a free-standing (110) film of 8 cation layers cut from monoclinic (P21/c) HfO2, with 3 HCl taken up on each face per 38 Å² cell by PBEsol on r²SCAN+rVV10 geometries (remark: not checked against measurements; some molecules are loosely bound and turn easily; sensitive to the arrangement of H) => magnitude of the difference between its faces' vacuum levels 0.05 eV
unsupported (010) nanosheet comprising 6 cationic layers of m-ZrO2 (P21/c), with 1 adsorbed HCl per face in a 27 Å² surface unit cell by r²SCAN+rVV10 (remark: not checked against measurements; sensitive to the arrangement of H) => magnitude of the difference between its faces' vacuum levels 0.00 eV, change in ionisation energy from the bare film (from the bulk band edge, mean of both faces) 0.29 eV
a free-standing (101) film of 4 cation layers cut from anatase (I41/amd) TiO2, 2×1 cell, with 4 HF taken up on each face per 39 Å² cell by LDA on r²SCAN+rVV10 geometries (remark: not checked against measurements; some molecules are loosely bound and turn easily; sensitive to the arrangement of H) => magnitude of the difference between its faces' vacuum levels 0.39 eV
free-standing Hf0.5Zr0.5O2 slab (parent phase: tetragonal P42/nmc, orientation: (001), cation layers: 6), orientation given in the axes of a 3.6 × 3.6 × 5.2 Å cell, Hf planes alternating with Zr planes, 2 HF per surface, in-plane cell area 26 Å² by PBEsol on r²SCAN+rVV10 geometries (remark: not checked against measurements; it may have no barrier to the lower form; sensitive to the arrangement of H; only metastable) => magnitude of the difference between its faces' vacuum levels 0.00 eV
free-standing wurtzite (P6_3mc) ZnO(10-10) slab with 6 cation layers, 2×1 in-plane cell, uptake of 2 NH3 per face per 34 Å² by PBEsol on r²SCAN+rVV10 geometries (remark: not checked against measurements; sensitive to the arrangement of H) => magnitude of the difference between its faces' vacuum levels 0.01 eV
a free-standing (100) film of 6 cation layers cut from θ (C2/m) Al2O3, indexed on a 11.8 × 2.9 × 5.6 Å cell, 2×1 cell, with 2 HCl taken up on each face per 33 Å² cell by r²SCAN+rVV10 (remark: not checked against measurements; some molecules are loosely bound and turn easily; sensitive to the arrangement of H) => magnitude of the difference between its faces' vacuum levels 0.00 eV, change in ionisation energy from the bare film (from the bulk band edge, mean of both faces) 1.98 eV
a free-standing (100) film of 6 cation layers cut from cubic (fluorite, Fm-3m) CeO2, with 1 H2O taken up on each face per 29 Å² cell by LDA on r²SCAN+rVV10 geometries (remark: not checked against measurements; sensitive to the arrangement of H) => magnitude of the difference between its faces' vacuum levels 0.00 eV
a free-standing (100) film of 8 cation layers cut from rock salt (Fm-3m) MgO, 2×2 cell, with 5 H2O taken up on each face per 35 Å² cell by r²SCAN+rVV10 (remark: not checked against measurements; some molecules are loosely bound and turn easily; sensitive to the arrangement of H) => magnitude of the difference between its faces' vacuum levels 0.00 eV, change in ionisation energy from the bare film (from the bulk band edge, mean of both faces) -0.89 eV